{"compound": "Ni-Cu-In compound Ni4Cu3In", "space_group": "No. 51", "method": "r2SCAN", "Ni 3d orbital occupancy per atom": 9.0, "normalized first moment of the occupied Ni 3d projected density of states about E_F [eV]": -1.48, "Cu 3d orbital occupancy per atom": 9.7, "normalized first moment of the occupied Cu 3d projected density of states about E_F [eV]": -2.89, "In 5s orbital occupancy per atom": 1.3, "normalized first moment of the occupied In 5s projected density of states about E_F [eV]": -6.77}
{"compound": "Hf2CoRu5B2 (hafnium cobalt ruthenium boride)", "space_group": "No. 127", "method": "r2SCAN", "B 2p orbital occupancy per atom": 2.5, "normalized first moment of the occupied B 2p projected density of states about E_F [eV]": -4.22}
{"compound": "La2RhGe3 (lanthanum rhodium germanide)", "space_group": "No. 191", "method": "r2SCAN", "Ge 4s orbital occupancy per atom": 1.3, "normalized first moment of the occupied Ge 4s projected density of states about E_F [eV]": -8.80, "Ge 4p orbital occupancy per atom": 2.8, "normalized first moment of the occupied Ge 4p projected density of states about E_F [eV]": -2.88}
{"compound": "Ba2BiTe4 (barium bismuth telluride)", "space_group": "No. 12", "method": "r²SCAN+rVV10", "Ba 5p orbital occupancy per atom": 6.0, "normalized first moment of the occupied Ba 5p projected density of states about E_F [eV]": -13.23, "Bi 6s orbital occupancy per atom": 1.9, "normalized first moment of the occupied Bi 6s projected density of states about E_F [eV]": -10.76, "Bi 6p orbital occupancy per atom": 2.7, "Te 5s orbital occupancy per atom": 1.9}
{"compound": "ZnInGa6", "space_group": "Pmm2", "method": "r2SCAN", "Zn 3d orbital occupancy per atom": 9.9, "normalized first moment of the occupied Zn 3d projected density of states about E_F [eV]": -7.68, "In 5s orbital occupancy per atom": 1.0, "normalized first moment of the occupied In 5s projected density of states about E_F [eV]": -5.52, "In 5p orbital occupancy per atom": 1.8, "normalized first moment of the occupied In 5p projected density of states about E_F [eV]": -3.90}
{"compound": "Ni-Cu-Zn compound NiCu8Zn3", "space_group": "No. 6", "method": "r2SCAN", "Ni 3d orbital occupancy per atom": 9.0, "normalized first moment of the occupied Ni 3d projected density of states about E_F [eV]": -1.64, "Cu 3d orbital occupancy per atom": 9.8, "normalized first moment of the occupied Cu 3d projected density of states about E_F [eV]": -3.16, "Zn 3d orbital occupancy per atom": 10, "normalized first moment of the occupied Zn 3d projected density of states about E_F [eV]": -7.80}
{"compound": "RbTlPbF6 (rubidium thallium lead fluoride)", "space_group": "No. 149", "method": "r2SCAN", "Pb 6s orbital occupancy per atom": 1.9, "occupied Pb 6s band center relative to the valence band maximum [eV]": -4.28, "Pb 6p orbital occupancy per atom": 0.6, "occupied Pb 6p band center relative to the valence band maximum [eV]": -2.99, "F 2p orbital occupancy per atom": 5.6, "occupied F 2p band center relative to the valence band maximum [eV]": -2.34}
{"compound": "C3H2Cl3N3", "space_group": "P21/c", "method": "r²SCAN+rVV10", "Cl 3p orbital occupancy per atom": 5.0, "occupied Cl 3p band center relative to the valence band maximum [eV]": -2.41}
{"compound": "Ti6FeTe2 (titanium iron telluride)", "space_group": "No. 189", "method": "r2SCAN", "Te 5p orbital occupancy per atom": 4.4, "normalized first moment of the occupied Te 5p projected density of states about E_F [eV]": -5.31}
{"compound": "C3H8ON2", "space_group": "No. 43", "method": "r²SCAN+rVV10", "N 2p orbital occupancy per atom": 3.8, "occupied N 2p band center relative to the valence band maximum [eV]": -4.91}
{"compound": "Ba-Ni-Ir compound Ba2NiIr", "space_group": "No. 160", "method": "r²SCAN+rVV10", "Ba 5p orbital occupancy per atom": 6.0, "normalized first moment of the occupied Ba 5p projected density of states about E_F [eV]": -13.72, "Ni 3d orbital occupancy per atom": 8.9, "normalized first moment of the occupied Ni 3d projected density of states about E_F [eV]": -1.63, "Ir 5d orbital occupancy per atom": 8.5, "normalized first moment of the occupied Ir 5d projected density of states about E_F [eV]": -2.22}
{"compound": "Ra2SrPuO6 (radium strontium plutonium oxide)", "space_group": "No. 14", "method": "r²SCAN+U", "Pu 6d orbital occupancy per atom": 1.7, "occupied Pu 6d band center relative to the valence band maximum [eV]": -3.44, "Pu 5f orbital occupancy per atom": 4.7, "occupied Pu 5f band center relative to the valence band maximum [eV]": -2.09, "O 2p orbital occupancy per atom": 4.9, "occupied O 2p band center relative to the valence band maximum [eV]": -2.36}
{"compound": "La2Au4SnSb (lanthanum gold tin antimonide)", "space_group": "No. 164", "method": "r2SCAN", "La 5d orbital occupancy per atom": 2.2, "normalized first moment of the occupied La 5d projected density of states about E_F [eV]": -2.75, "La 4f orbital occupancy per atom": 0.2, "normalized first moment of the occupied La 4f projected density of states about E_F [eV]": -2.36, "Au 5d orbital occupancy per atom": 9.6, "normalized first moment of the occupied Au 5d projected density of states about E_F [eV]": -4.62}
{"compound": "HfZrAs2Se2", "space_group": "No. 44", "method": "r2SCAN", "Se 4p orbital occupancy per atom": 4.5, "normalized first moment of the occupied Se 4p projected density of states about E_F [eV]": -3.14}
{"compound": "La-Co-Ni-Pt compound La8CoNiPt2", "space_group": "No. 10", "method": "r2SCAN", "La 5d orbital occupancy per atom": 2.2, "normalized first moment of the occupied La 5d projected density of states about E_F [eV]": -1.70, "La 4f orbital occupancy per atom": 0.2, "normalized first moment of the occupied La 4f projected density of states about E_F [eV]": -1.88, "Co 3d orbital occupancy per atom": 7.9, "normalized first moment of the occupied Co 3d projected density of states about E_F [eV]": -1.80}
{"compound": "Ra2Cu2CmNbO8", "space_group": "No. 123", "method": "r²SCAN+U", "Cu 3d orbital occupancy per atom": 9.3, "occupied Cu 3d band center relative to the valence band maximum [eV]": -4.30, "occupation number n_6d per Cm atom": 1.2, "occupied Cm 6d band center relative to the VBM [eV]": -3.68, "occupation number n_5f per Cm atom": 7.1, "occupied Cm 5f band center relative to the VBM [eV]": -1.28}
{"compound": "Sr2RhIrGe2 (strontium rhodium iridium germanide)", "space_group": "No. 72", "method": "r²SCAN+rVV10", "Ge 4p orbital occupancy per atom": 3.2, "normalized first moment of the occupied Ge 4p projected density of states about E_F [eV]": -3.21}
{"compound": "Er(OH)2Cl", "space_group": "No. 11", "method": "r²SCAN+rVV10", "Cl 3p orbital occupancy per atom": 5.5, "occupied Cl 3p band center relative to the valence band maximum [eV]": -1.47}
{"compound": "BaCu2GeSe4", "space_group": "No. 152", "method": "r²SCAN+rVV10", "Ba 5p orbital occupancy per atom": 6.0, "occupied Ba 5p band center relative to the valence band maximum [eV]": -13.04, "Cu 3d orbital occupancy per atom": 9.8, "occupied Cu 3d band center relative to the valence band maximum [eV]": -1.91, "Ge 4s orbital occupancy per atom": 1.3, "occupied Ge 4s band center relative to the valence band maximum [eV]": -10.10}
{"compound": "C12H16N6O10", "space_group": "No. 2", "method": "r²SCAN+rVV10", "N 2p orbital occupancy per atom": 3.4, "occupied N 2p band center relative to the valence band maximum [eV]": -5.20}
{"compound": "Fe-Co-Rh compound FeCoRh", "space_group": "No. 107", "method": "r2SCAN", "Fe 3d orbital occupancy per atom": 6.6, "normalized first moment of the occupied Fe 3d projected density of states about E_F [eV]": -3.35, "Co 3d orbital occupancy per atom": 7.7, "normalized first moment of the occupied Co 3d projected density of states about E_F [eV]": -2.86, "Rh 4d orbital occupancy per atom": 8.4, "normalized first moment of the occupied Rh 4d projected density of states about E_F [eV]": -2.98}
{"compound": "C14H14CdO8", "space_group": "No. 2", "method": "r²SCAN+rVV10", "Cd 4d orbital occupancy per atom": 10, "occupied Cd 4d band center relative to the valence band maximum [eV]": -7.20, "H 1s orbital occupancy per atom": 0.6, "occupied H 1s band center relative to the valence band maximum [eV]": -6.48, "C 2p orbital occupancy per atom": 2.6, "occupied C 2p band center relative to the valence band maximum [eV]": -5.41}
{"compound": "cadmium telluride", "space_group": "No. 176", "method": "r²SCAN+rVV10", "Cd 4d orbital occupancy per atom": 10, "occupied Cd 4d band center relative to the valence band maximum [eV]": -8.28, "Te 5s orbital occupancy per atom": 1.9, "occupied Te 5s band center relative to the valence band maximum [eV]": -10.61, "Te 5p orbital occupancy per atom": 5.1, "occupied Te 5p band center relative to the valence band maximum [eV]": -1.79}
{"compound": "VRe2Se4", "space_group": "P1", "method": "r2SCAN", "V 3d orbital occupancy per atom": 3.9, "occupied V 3d band center relative to the valence band maximum [eV]": -2.11, "Re 5d orbital occupancy per atom": 5.7, "occupied Re 5d band center relative to the valence band maximum [eV]": -3.20, "Se 4p orbital occupancy per atom": 4.4, "occupied Se 4p band center relative to the valence band maximum [eV]": -3.53}